Calculated properties

Calculations on acac loss from adsorbed RuO(acac), giving RuO* + acac*, on Ru(0001) (acac: acetylacetonate) with harmonic transition-state theory on RPBE//rev-vdW-DF2 (remark: close to its periodic image, so may depend on the cell's size; the barrier may be too low, as DFT didn't follow the whole path) yield a log10 of the forward rate constant in s⁻¹ at 200 °C of 3.4, a log10 of the forward rate constant in s⁻¹ at 300 °C of 5.1, a log10 of the forward rate constant in s⁻¹ at 400 °C of 6.3 and a log₁₀(k_−1/s⁻¹), reverse step, per site with θ = 1 for each reacting adsorbate, T = 300 °C of 4.1.
With rev-vdW-DF2, we obtain for the reaction Ta((CH3)3CN)(N(CH3)2)3(g) + 2 SiH3N(CH3)2(g) → TaSi2(s) + CH3C(CH2)CH3(g) + 4 CH3NCH2(g) + 2 HCN(g) + 15/2 H2(g) (remark: this method missed its lab check, putting depositions too far uphill) an electronic energy change of the reaction, ΔE of 9.35 eV, a ΔG_rxn (200 °C, each gas at 1 bar) of 0.35 eV, a ΔG_rxn (300 °C, each gas at 1 bar) of -1.20 eV and a ΔG_rxn (400 °C, each gas at 1 bar) of -2.76 eV.
Calculations on the band of the Si-O stretch of OH bonded to Si (mixed with the bend of OH bonded to Si; motion of the slab's own bonds; the lower in wavenumber of 2 such; 2 modes per cell) at the reacting site before the step O-MoCl4* + H2O → O-MoCl3(OH)* + HCl (earlier: MoCl5 binds at O-H and loses Cl as HCl) on low-cristobalite SiO₂(101) (single-silanol coverage: 4.9 nm⁻²) (1.6 nm² cell) with r²SCAN+rVV10 (remark: not checked against measurements) yield an infrared intensity per cell for polarization perpendicular to the surface of 30 km/mol.
Calculations on an S atom (in C2H5S; bonded to C, and to 2 Zn of the surface) of reacted EtSH (split into C2H5S (on Zn) and H (on O)) on pristine surface of amorphous InGaZnO₄ (coverage 0.86 per nm²) with HSE06 ΔSCF on r²SCAN+rVV10 geometries (remark: not checked against measurements; one small patch, and a learned potential made the glass; other products may be lower) yield a S 2p3/2 binding energy minus that of S attached to H and C in gaseous CH3CH2SH of -0.99 eV.